Formula	Case	Method	Remark	Result
α-cristobalite SiO$_2$(101) slab with 4.9 surface NH$_2$ sites per nm²	reaction N-H* + GaMe3 → N-GaMe2* + CH4 (first ligand exchange), in-plane supercell area of 1.63 nm²	r²SCAN+rVV10	the surface is metastable, as it has a lower form	zero-point correction to the activation barrier (from the adsorbed state) -0.13 eV; zero-point correction to the transition-state energy (relative to the separated reactants) -0.05 eV; zero-point correction to the adsorption energy before reaction 0.08 eV; zero-point correction to the reaction energy (from the separated reactants to the separated products) 0.03 eV
clean Ge(111)-2×2 with adatoms	reaction SiH2Br2(g) → SiH2Br* + Br* (dissociative adsorption; SiH2Br goes to the Ge rest atom and Br to the Ge adatom) at an adatom and the nearest rest atom (bare Ge and bare Ge), 1.66 nm² cell	r²SCAN+rVV10	-	zero-point correction to the activation barrier (from the adsorbed state) -0.01 eV; zero-point correction to the transition-state energy (relative to the separated reactants) 0.00 eV; zero-point correction to the adsorption energy before reaction 0.00 eV; zero-point correction to the reaction energy (from the separated reactants to the product) 0.01 eV
Si(100) p(2×2) with buckled dimers and no adsorbates	reaction SiH2Cl2 → SiH2Cl* + Cl* (dissociative adsorption), in-plane supercell area of 1.18 nm²	r²SCAN+rVV10	-	zero-point correction to the activation barrier (from the adsorbed state) -0.01 eV; zero-point correction to the transition-state energy (relative to the separated reactants) 0.01 eV; zero-point correction to the adsorption energy before reaction 0.02 eV; zero-point correction to the reaction energy (from the separated reactants to the product) 0.02 eV